DFT results

Compound	Space group	Case	Theory	Result
Rb<sub>3</sub>Y<sub>4</sub>Cu<sub>6</sub>O<sub>4</sub>I<sub>13</sub>	Pmma	neutral vacancy on the Cu sublattice (VCu), Cu-rich conditions	r2SCAN	defect formation enthalpy ΔH<sub>f</sub> -0.02 eV
Pd7B4	C2/c	(100) surface	r2SCAN	E<sub>vac</sub> − E<sub>F</sub> 4.62 eV
La<sub>2</sub>WO<sub>6</sub>	P2<sub>1</sub>2<sub>1</sub>2<sub>1</sub>	-	r2SCAN+U	average surface energy of the equilibrium crystal shape 0.74 J m⁻²; area fraction of the dominant facet family in the Wulff shape 60 %; flatness of the equilibrium crystal shape 1.13; elongation of the crystal's equilibrium form 1.08; sphericity of the Wulff shape 0.86; energy of formation for a particle 5 nanometres in size -3.154 eV per atom
PdPt<sub>2</sub>RhSe<sub>4</sub>I<sub>2</sub>F<sub>2</sub>	Pm	-	rev-vdW-DF2	ΔE<sub>f</sub> -0.53 eV per atom
LiC<sub>32</sub>O<sub>4</sub>N<sub>2</sub>H<sub>33</sub>(01-1) slab	P1	-	r2SCAN+D4	γ<sub>surf</sub> 0.12 J m⁻²
GeB<sub>2</sub>O<sub>4</sub>	Pna2<sub>1</sub>	-	r2SCAN	G 88 GPa; Young's modulus E 207 GPa
HfGa<sub>2</sub>Al(100) slab	I4/mmm	-	r2SCAN	γ<sub>surf</sub> 1.51 J m⁻²
PrNiSb2	P4/nmm	-	r2SCAN	ΔE<sub>f</sub> -0.81 eV per atom
BaCaSc<sub>6</sub>Au<sub>8</sub>Ge<sub>8</sub>	P3	-	r2SCAN	G 38 GPa; Young's modulus E 100 GPa
Ag<sub>7</sub>ZnGa<sub>7</sub>RhTe<sub>4</sub>S<sub>12</sub>	P1	-	r2SCAN	calculated density 5.24 g/cm^3; formation energy with respect to competing phases 99 meV/atom; cohesive energy 3.36 eV per atom
Ta<sub>3</sub>W<sub>8</sub>N<sub>16</sub>(0001) slab	P-3m1	-	r2SCAN	E<sub>vac</sub> − E<sub>F</sub> 7.14 eV
NaCa<sub>14</sub>B<sub>5</sub>N<sub>15</sub>	P4/m	-	r2SCAN	V/N 14.6 Å³ per atom